{"compound": "isolated Kr⁰–Bi⁰ atom pair", "system": "lowest electronic state found, relative to the separate atoms", "method": "scalar-relativistic PBE0", "remark": "not checked against measurements", "pair potential V(r) at r = 0.35 Å [eV]": 10190.7, "pair potential V(r) at r = 0.4 Å [eV]": 7043.5, "pair potential V(r) at r = 0.45 Å [eV]": 4959.9, "pair potential V(r) at r = 0.5 Å [eV]": 3544.6, "pair potential V(r) at r = 0.6 Å [eV]": 1940.8, "pair potential V(r) at r = 0.7 Å [eV]": 1146.0}
{"compound": "isolated Mn⁰–Tl⁰ atom pair", "system": "lowest electronic state found, relative to the separate atoms", "method": "scalar-relativistic ωB97M-V", "remark": "not checked against measurements", "pair potential V(r) at r = 0.7 Å [eV]": 778.9, "pair potential V(r) at r = 0.8 Å [eV]": 458.4, "pair potential V(r) at r = 0.9 Å [eV]": 283.7}
{"compound": "isolated Ne⁰–Zn⁰ atom pair", "system": "lowest electronic state found, relative to the separate atoms", "method": "scalar-relativistic r²SCAN", "remark": "not checked against measurements", "pair potential V(r) at r = 2.8 Å [eV]": 0.072, "pair potential V(r) at r = 3 Å [eV]": 0.035}
{"compound": "isolated He⁰–Nb⁰ atom pair", "system": "lowest electronic state found, relative to the separate atoms", "method": "scalar-relativistic PBE0", "remark": "not checked against measurements", "pair potential V(r) at r = 0.3 Å [eV]": 744.4, "pair potential V(r) at r = 0.35 Å [eV]": 534.3, "pair potential V(r) at r = 0.4 Å [eV]": 389.1, "pair potential V(r) at r = 0.45 Å [eV]": 286.2, "pair potential V(r) at r = 0.5 Å [eV]": 213.0, "pair potential V(r) at r = 0.6 Å [eV]": 122.5}
{"compound": "isolated Sn⁰–Hf⁰ atom pair", "system": "lowest electronic state found, relative to the separate atoms", "method": "scalar-relativistic LDA", "remark": "not checked against measurements; lacks spin-orbit coupling, which matters here", "pair potential V(r) at r = 1.1 Å [eV]": 173.3, "pair potential V(r) at r = 1.2 Å [eV]": 113.7, "pair potential V(r) at r = 1.3 Å [eV]": 74.73, "pair potential V(r) at r = 1.4 Å [eV]": 48.88, "pair potential V(r) at r = 1.5 Å [eV]": 31.55, "pair potential V(r) at r = 1.6 Å [eV]": 19.88}
{"compound": "isolated Li⁰–Cu⁰ atom pair", "system": "lowest electronic state found, relative to the separate atoms", "method": "scalar-relativistic Hartree-Fock", "remark": "not checked against measurements", "pair potential V(r) at r = 0.7 Å [eV]": 65.73, "pair potential V(r) at r = 0.8 Å [eV]": 39.73, "pair potential V(r) at r = 0.9 Å [eV]": 24.64, "pair potential V(r) at r = 1 Å [eV]": 15.78, "pair potential V(r) at r = 1.1 Å [eV]": 10.52, "pair potential V(r) at r = 1.2 Å [eV]": 7.244}
{"compound": "isolated F⁰–Hf⁰ atom pair", "system": "lowest electronic state found, relative to the separate atoms", "method": "scalar-relativistic r²SCAN", "remark": "not checked against measurements", "pair potential V(r) at r = 0.2 Å [eV]": 10152.2, "pair potential V(r) at r = 0.25 Å [eV]": 6207.8, "pair potential V(r) at r = 0.3 Å [eV]": 4016.8, "pair potential V(r) at r = 0.35 Å [eV]": 2669.1, "pair potential V(r) at r = 0.4 Å [eV]": 1830.6, "pair potential V(r) at r = 0.45 Å [eV]": 1295.9}
{"compound": "isolated Cl⁰–Xe⁰ atom pair", "system": "lowest electronic state found, relative to the separate atoms", "method": "scalar-relativistic MP2", "remark": "not checked against measurements", "pair potential V(r) at r = 1.5 Å [eV]": 26.93, "pair potential V(r) at r = 1.6 Å [eV]": 18.68, "pair potential V(r) at r = 1.8 Å [eV]": 9.069, "pair potential V(r) at r = 2 Å [eV]": 4.213, "pair potential V(r) at r = 2.2 Å [eV]": 1.822, "pair potential V(r) at r = 2.4 Å [eV]": 0.719}